Simulation summary

Formula, Functional, Remark, Result, experimental value
cubic ZnS(110)/cubic GaP(110) heterojunction, hybrid DFT (HSE06), this method missed its lab check, CBO (ZnS − GaP) 0.09 eV, -
tetragonal CuGaTe2(110)/cubic InP(110) heterojunction, r2SCAN+rVV10 with HSE06 band edges, this method missed its lab check, CBO (CuGaTe2 − InP) 0.48 eV, -
cubic ZnS(110)/tetragonal CuGaS2(110) heterojunction, r2SCAN+rVV10 with HSE06 band edges, this method missed its lab check, CBO (ZnS − CuGaS2) 0.31 eV, -
"zinc-blende ZnTe(100)/cubic CdS(100) heterojunction, fit 2", r2SCAN+rVV10 with dielectric-dependent hybrid r2SCAN band edges, this method missed its lab check, CBO (ZnTe − CdS) 1.20 eV, -
tetragonal CuInSe2(110)/tetragonal CuInS2(110) heterojunction, hybrid DFT (HSE06), this method missed its lab check, CBO (CuInSe2 − CuInS2) -0.17 eV, -
I-42d CuAlTe2(110) on F-43m ZnTe(110), hybrid DFT (HSE06), this method missed its lab check, CBO (CuAlTe2 − ZnTe) 0.30 eV, -
cubic BeSe(110)/tetragonal CuAlS2(110) heterojunction, r2SCAN+rVV10 with HSE06 band edges, this method missed its lab check, CBO (BeSe − CuAlS2) 0.07 eV, -
"cubic Si(110)/cubic Ge(110) heterojunction, fit 3", hybrid DFT (HSE06), this method missed its lab check, CBO (Si − Ge) -0.49 eV, "the interface of Ge with Si (amorphous): conduction band offset = 0.5 eV (Si's edge is the higher, film, a-Si/a-Ge, from optical gaps and measured zero valence offset)"
cubic Si(110)/tetragonal CuInS2(110) heterojunction, r2SCAN+rVV10, this method missed its lab check, CBO (Si − CuInS2) 0.47 eV, -
cubic InP(110)/zinc-blende BeTe(110) heterojunction, r2SCAN+rVV10 with HSE06 band edges, this method missed its lab check, CBO (InP − BeTe) -1.12 eV, -
"F-43m GaP(100) on F-43m AlP(100), fit 2", hybrid DFT (HSE06), this method missed its lab check, CBO (GaP − AlP) 0.55 eV, -
cubic AlAs(110)/tetragonal CuInS2(110) heterojunction, r2SCAN+rVV10 with HSE06 band edges, this method missed its lab check, CBO (AlAs − CuInS2) 1.00 eV, -
cubic KCl(100)/cubic Si(100) heterojunction, r2SCAN+rVV10 with HSE06 band edges, this method missed its lab check, CBO (KCl − Si) 1.93 eV, -
cubic GaN(110)/SiC(110) [F-43m] heterojunction, hybrid DFT (HSE06), this method missed its lab check, CBO (GaN − SiC) -0.14 eV, "the interface of SiC with GaN: conduction band offset = 0.62 eV (in size, on 6H-SiC, type-II)"
cubic ZnSe(110)/tetragonal CuInS2(110) heterojunction, r2SCAN+rVV10 with HSE06 band edges, this method missed its lab check, CBO (ZnSe − CuInS2) 0.79 eV, -
"cubic InAs(100)/cubic CdSe(100) heterojunction, fit 3", r2SCAN+rVV10 with dielectric-dependent hybrid r2SCAN band edges, this method missed its lab check, CBO (InAs − CdSe) -0.72 eV, -